We ran optB88-vdW//rev-vdW-DF2 on the SiBrCH₃/W(110) adsorption system (remark: the same calculation in rev-vdW-DF2 missed its lab check; some starts fell apart, so it may be short-lived) and found that its energy of formation from CH₄(g), SiH₄(g), HBr(g) and H₂(g) is 0.39 eV.

When the reaction NbCp(CO)3* → NbCp(CO)2* + CO* on Si-terminated NbSi2(10-12) is calculated with rev-vdW-DF2 (remark: this method puts whole depositions too far uphill; the surface itself rearranges), the Δ_rE for separately adsorbed species is -0.62 eV.

When oxygen at the arsenic position in B3 aluminium arsenide (minimum-energy configuration at every charge state) is calculated with DD-r2SCAN (remark: not checked against measurements), the relaxation volume in charge state 0 is -21.7 Å³, the dE_f/dε for biaxial strain in the (001) plane, tension positive, q = 0 is 111 meV/%, the lowest slope of formation energy vs. tensile strain among defect orientations, uniaxial stress along [110], charge 0 is 7 meV/% and the highest slope of formation energy vs. tensile strain among defect orientations, uniaxial stress along [110], charge 0 is 102 meV/%.

We ran binary-encounter-Bethe (BEB) theory on Hartree-Fock orbitals with an ωB97M-V threshold on gaseous AlMe2(SiH3) (name: dimethyl(silyl)aluminium) (remark: not checked against measurements) and found that its σ_ion (total, electron impact, 10 eV) is 0.189 Å², its σ_ion (total, electron impact, 12 eV) is 0.780 Å², its σ_ion (total, electron impact, 15 eV) is 2.37 Å², its σ_ion (total, electron impact, 20 eV) is 5.95 Å², its σ_ion (total, electron impact, 30 eV) is 10.5 Å² and its σ_ion (total, electron impact, 50 eV) is 13.5 Å².

When the band of the antisymmetric Si-C stretch of CH3 bonded to Si (mixed with the rock of CH3 bonded to Si; 2 modes per cell) at the reacting site after the step O-H* + SiMe3Cl → O-SiMe3* + HCl on hydroxylated α-Al₂O₃(0001) surface with 15.3 bridging OH groups per nm² (A_cell = 1.4 nm²) is calculated with rev-vdW-DF2 (remark: such values missed their lab check in r2SCAN+rVV10; the product may have lower forms), the harmonic vibrational frequency (intensity-weighted average) is 652 cm-1.

When chd adsorbed on Ru(0001) precovered with 2.9 tmm per nm² (1.02 nm² cell, chd: 1,3-cyclohexadiene, tmm: trimethylenemethane) is calculated with rev-vdW-DF2, the maximum C-C bond length within the adsorbate is 1.53 Å.

When the gas-phase dissociative ionization e⁻ + GaMe(nBu) → Ga(nBu)⁺ + CH3 + 2 e⁻ is calculated with r2SCAN-D4//ωB97X-D3(BJ) (remark: not checked against measurements), the thermochemical onset at 0 K is 8.52 eV.

When the reaction CH3C(N)CHO* + O* → CH3C(N)CO* + OH* on Cu(111) is calculated with harmonic transition-state theory on optB88-vdW//rev-vdW-DF2 (remark: the same calculation in rev-vdW-DF2 missed its lab check on barriers), the 200 °C forward rate constant per site at unit coverages, log10(k/s⁻¹) is 3.3, the 300 °C forward rate constant per site at unit coverages, log10(k/s⁻¹) is 5.2, the 400 °C forward rate constant per site at unit coverages, log10(k/s⁻¹) is 6.6 and the log10 k_b (s⁻¹ per site, unit coverages) at 300 °C is 5.3.